Simulation summary

Compound & Symmetry & Case & Functional & Remark & net magnetic moment μ [μB/atom] & observed \\
\hline
CoCu7 & Fmmm, No. 69 & - & BEEF-vdW & - & 0.00 & - \\
RhAg & Pm-3m & - & TPSS & - & 0.56 & - \\
1T-manganese diselenide & - & - & LDA (VWN) & - & 0.93 & MnSe2 (P-3m1): saturation moment per atom 1.3 μB (monolayer, film, approximate, MBE-grown on GaSe-seeded GaAs) \\
Sr2MnHgO2Se2 & Cm, No. 8 & - & HSEsol & - & 0.00 & - \\
gadolinium pyrosilicate & C2/m, No. 12 & at 20 GPa & PBEsol & - & 1.27 & - \\
FeF4 & Cmmm & +0.75% uniaxial strain along [100] & rVV10 & not the ground state & 0.00 & - \\
YbMn2Sb2 & P-3m1, No. 164 & - & PBEsol+SOC & not the ground state; 4f moments left out & 1.81 & - \\
V2Zn5Pt & C222, No. 21 & - & WC & - & 0.43 & - \\